Calculated properties

## Zn substituting for Ni at the (011) twin boundary in MnP-type NiSi, most stable site, one solute atom per 0.66 nm²
r2SCAN results
smallest Zn-Si spacing around the Zn solute: 2.45 Å
smallest Zn-Ni spacing around the Zn solute: 2.54 Å
Zn solute charge from Bader analysis: 0.22 e
Zn solute Voronoi volume: 13.3 Å^3